Simulation summary

Ti-doped tetragonal Hf0.5Zr0.5O2 (P42/nmc) with 6.25% of the cation sites substituted, on a (001) polar-phase template at -2% epitaxial strain, in its own energetically favored orientation, one Hf15Zr15Ti2O64 quasirandom configuration
functional: r2SCAN+rVV10
crystal volume per cation-sublattice site: 32.24 Å3
mean of the two in-plane normal stresses (positive in tension): -9.1 GPa

amorphous InGaZnO4, O atom (bonded to 2 In and 1 Zn; to 2 In, 1 Ga and 1 Zn without the defect; 2.53 Å from the defect) at an O vacancy (charge 0; the missing O was bonded to 1 In, 1 Ga and 2 Zn; nearest metals Ga at 1.7 Å, Zn at 1.8 Å, Zn at 2.3 Å, In at 2.4 Å and Zn at 3.2 Å)
functional: HSE06 on r2SCAN geometries
remark: such values missed their lab check; a learned potential made the glass
¹⁷O QCC (C_Q): 3.80 MHz